Computed values

When SrRu₂As₂ in #139 is calculated with DFT-r2SCAN, the volume is 19.9 A^3/atom.
When Ca₃RhBi₃ in #161 is calculated with DFT-r2SCAN, the volume is 28.3 A^3/atom.
When SnNbO₃ in #14 is calculated with r²SCAN+rVV10, the volume is 15.0 A^3/atom.
We ran DFT-r2SCAN on Sc₂MoN in #129 and found that its volume is 15.4 A^3/atom.
We ran r²SCAN+rVV10 on LiMgCdAlTe4 in I-4 and found that its volume is 31.6 A^3/atom.
We ran DFT-r2SCAN on Sr3Y2P4 in Pnnm and found that its volume is 28.8 A^3/atom.
When La₂PtO₅ in #140 is calculated with DFT-r2SCAN, the volume is 16.1 A^3/atom.
When MoSi₂O₇ in #4 is calculated with r²SCAN+rVV10, the volume is 12.8 A^3/atom.
When KGaTe₂ in #122 is calculated with r²SCANh, the volume is 36.3 A^3/atom.
When BaCo₂SnN₂ in #1 is calculated with DFT-r2SCAN, the volume is 18.4 A^3/atom.
We ran r²SCAN+rVV10 on WMoN₄ in #59 and found that its volume is 9.4 A^3/atom.
We ran r²SCAN+rVV10 on ZrMnP₂S in #11 and found that its volume is 18.2 A^3/atom.